Simulation summary

Formula  Symmetry  System  Functional  Result
TiTaPtAl3  Amm2  -  r²SCAN+SOC  density of states within about 0.2 eV of the Fermi level 0.427 states/eV per atom
SnCdTlKTe₄ (010)  No. 23  12.6 Å thick film  hybrid DFT (HSE06)  surface energy 0.1 J/m2
Li2PtBr6  P-31m  -  MACE-MPA-0+D3(BJ) (machine-learned potential)  lowest optical phonon at the zone centre (negative if imaginary) 57.40 cm⁻¹
NbSiSe  No. 129  2D sheet, number of layers: 1  r²SCAN+D3(BJ)  density of states within about 0.2 eV of the Fermi level 0.365 states/eV per atom
GaAl₂In₃P₆  No. 8  -  DFT (r2SCAN)  volume 23 Å³/atom
ordered Ga₀.₈₇₅Al₀.₁₂₅P₀.₇₅As₀.₂₅  No. 35  Si on the As site, 1 out of 4  DFT (r2SCAN)  substitution energy 1.7 eV
GaZnIr₂ (110)  No. 123  6.4 Å thick film  vdW-DF-C09  computed band gap 0.0 eV
Pb2CdSnSe4  R3m  -  PET-OMAD-S (machine-learned potential)  volume 26 Å³/atom